RPBE on rescaled rev-vdW-DF2 geometries predicts that H migration at Cu(100) (toward the bulk) (15.4 H/nm² adlayer (9/cell), weakest-bound atom, subsurface ≤ 2.15 Å deep → 2.15–4.3 Å deep, most stable site of each range, rest on the surface) (remark: not checked against measurements; a host atom moved far off its site; metastable, as a structure with another adatom moved lies lower; the saddle leads to a state with another adatom moved) has a ZPE-uncorrected overall barrier of 0.68 eV.
RPBE on rescaled rev-vdW-DF2 geometries gives N in-diffusion at Si-terminated ZrSi2(021) (axes c < a < b, the most weakly bound atom of an adsorbed layer of 9.8 N atoms/nm² (6 per cell), with the others left on the surface, from its most stable site up to 2.58 Å deep to that 2.58 to 5.16 Å deep) (remark: not checked against measurements; the layer reconstructs the surface, and other reconstructions may be lower; metastable, as a structure with one of the layer's atoms under the surface lies lower) a ZPE-uncorrected overall barrier of 2.25 eV.
RPBE//r2SCAN+rVV10 gives the reaction O-H* + Sn(iPr)(NMe2)3 → O-Sn(iPr)(NMe2)2* + HNMe2 (first ligand exchange) on hydroxylated α-Al2O3(0001) slab carrying 15.3 bridging OH groups per square nanometre (1.37 nm² supercell) (remark: r2SCAN+rVV10 missed its lab check on barriers; includes a rearrangement after desorption; the saddle may be that of another motion) an overall Ea (max. rise from any state to a later state, incl. desorption) of 1.85 eV.
rev-vdW-DF2 predicts that outdiffusion of boron at the NiAl(100) surface with Al termination (B coverage 1.5 nm⁻², lowest-energy subsurface site (depth ≤ 2.15 Å) → lowest-energy adsorption site) (remark: not checked against measurements; a host atom moved far off its site; metastable, as a structure with a displaced host atom lies lower; the saddle leads to a state with a displaced host atom) has a ZPE-uncorrected overall barrier of 0.36 eV, a zero-point vibrational energy (ZPVE) correction to the barrier height of -0.02 eV and a prefactor of the rate constant at 300 °C of 7.2e+12 s⁻¹.